1. fcc Cu(111) / one sheet of graphene / fcc Cu(111) junction, listed from the bottom up, strained by up to 1.3%, close-packed rows parallel, the two leads aligned, taking the sheet's zigzag rows: vdW-DF-cx (remark: the same calculation in r2SCAN missed its lab check; an idealized interface) work of adhesion (between the graphene and the upper Cu) 0.48 J/m²
2. the fcc Ir(111) / C11b WSi2(110) junction, listed from the bottom up, matched at 3:1 surface cells, strained by up to 2.3%, close-packed rows parallel: RPBE (remark: the same calculation in r2SCAN missed its lab check; an idealized interface) work of adhesion between lower Ir and upper WSi2 4.07 J m-2
3. the bcc Ta(110) / fcc Rh(111) junction, listed from the bottom up, matched at 9:11 surface cells, strained by up to 0.3%, each crystal's close-packed rows turned from the last one's by 5°: PBEsol (remark: the same calculation in r2SCAN missed its lab check; an idealized interface) work of adhesion between lower Ta and upper Rh 5.72 J m-2
4. fcc Cu(111) / D023 Al3Zr(114) junction, listed bottom to top, common cell with 22:2 surface unit cells, peak strain 2.1%, successive crystals' close-packed directions rotated 7°: r2SCAN (remark: this method missed its lab check; an idealized interface) work of adhesion between lower Cu and upper Al3Zr 2.69 J m-2
5. fcc Cu(111)/hcp Ti(0001)/fcc Cu(111) junction with 4 atomic layers of Ti, bottom-up layer order, 4:3:4 surface meshes in the common cell, largest strain 0.4%, in-plane misorientation of close-packed rows 30° between layers 1 and 2 and 30° between layers 2 and 3, twinned electrodes: PBEsol (remark: the same calculation in r2SCAN missed its lab check; an idealized interface) Wad of the Ti/upper Cu interface 3.64 J m-2
6. CsCl-type IrAl(110) / Si-terminated fluorite NiSi2(111) junction, listed from the bottom up, strained by up to 1.6%, each crystal's close-packed rows turned from the last one's by 9°: PBEsol (remark: the same calculation in r2SCAN missed its lab check; an idealized interface) work of adhesion between IrAl (bottom) and NiSi2 (top) 2.47 J m-2
7. contact between hcp Ru(0001) (bottom) and fcc Rh(111) (top), layers bottom-up, max. strain 0.3%, close-packed directions parallel: r2SCAN (remark: this method missed its lab check; an idealized interface; it has moments that may be an artifact) work of adhesion between lower Ru and upper Rh 5.08 J m-2
8. fcc Cu(001) / Al-terminated CsCl-type NiAl(001) junction, listed bottom to top, common cell with 5:4 surface unit cells, peak strain 0.7%, successive crystals' close-packed directions rotated 27°: PBEsol (remark: the same calculation in r2SCAN missed its lab check; an idealized interface) work of adhesion between lower Cu and upper NiAl 3.03 J m-2
9. interface in the body-centred cubic Mo(110)/CsCl-type OsAl(110) stack, layers bottom-up, 4:2 surface cells, max. strain 2.6%, close-packed directions parallel: r2SCAN (remark: this method missed its lab check; an idealized interface; it has moments that may be an artifact) work of adhesion between lower Mo and upper OsAl 5.86 J m-2
10. fcc Ir(111) / one sheet of h-BN / fcc Ir(111) junction, listed from the bottom up, matched at 13:16:13 surface cells, strained by up to 1.2%, each crystal's close-packed rows turned from the last one's by 14° then 14°, the two leads twinned, taking the sheet's zigzag rows: vdW-DF-cx (remark: the same calculation in r2SCAN missed its lab check; an idealized interface) work of adhesion (between the h-BN and the upper Ir) 0.57 J/m²
11. the C11b MoSi2(110) / 7 atomic planes of N-terminated rock-salt TiN(111) / C11b MoSi2(110) junction, listed from the bottom up, matched at 3:7:3 surface cells, strained by up to 0.8%, each crystal's close-packed rows turned from the last one's by 19° then 19°: r2SCAN (remark: this method missed its lab check; an idealized interface) W_adh of the upper MoSi2 on TiN 2.42 J m-2
12. the L12 Al3Sc(111) / CsCl-type IrAl(110) junction, listed from the bottom up, matched at 5:12 surface cells, strained by up to 1.8%, each crystal's close-packed rows turned from the last one's by 19°: r2SCAN (remark: this method missed its lab check; an idealized interface; a layer is distorted or partly rebuilt) work of adhesion between Al3Sc (bottom) and IrAl (top) 2.67 J m-2